Computed values

In-Ga-O in the amorphous phase (In:Ga at. ratio 1:1), O atom (bonded to 2 In and 1 Ga at 1.83 to 2.16 Å), defect-free, quenched sample 2
functional: DFT (r2SCAN)
remark: such values missed their lab check; a learned potential made the glass
¹⁷O quadrupolar coupling constant C_Q: -2.65 MHz
quadrupolar asymmetry: 0.71

dicobalt hexacarbonyl tert-butylacetylene adsorbed on bare α-Al2O3(0001), coverage 0.73 per nm², intact
functional: r²SCAN+rVV10
remark: a bond of the surface opens
net Bader charge of the adsorbate: -0.36 e
change in vacuum level on adsorption: -0.65 eV

h-BN in P63/mmc, Mn on B's site
functional: hybrid DFT (HSE06)
remark: this method missed its lab check on levels
E_ZPL (hole capture, initial charge -1): 3.31 eV
Franck–Condon shift for hole capture at charge -1: 0.49 eV
mean phonon energy ħω for hole capture at q = -1: 119 meV
lower bound to the Huang-Rhys S factor for hole capture at a centre in charge state -1: 4.1
crossing-point barrier for nonradiative multiphonon hole capture by the center in charge state -1: 4.09 eV
peak photon energy emitted if hole capture by the -1 charge state is radiative: 2.82 eV

amorphous In-Ga-Zn oxide (In:Ga:Zn = 2:1:1), 36 In atoms, defect-free, quenched sample 7
functional: HSE06 on r²SCAN geometries
remark: such values missed their lab check, which had only other elements; a learned potential made the glass
average magnitude of the ¹¹⁵In quadrupole coupling constant C_Q over all In atoms: 194 MHz
mean absolute ¹¹⁵In C_Q of the 3 InO4 sites: 288 MHz
mean absolute ¹¹⁵In C_Q of the 17 InO5 sites: 181 MHz
mean absolute ¹¹⁵In C_Q of the 16 InO6 sites: 191 MHz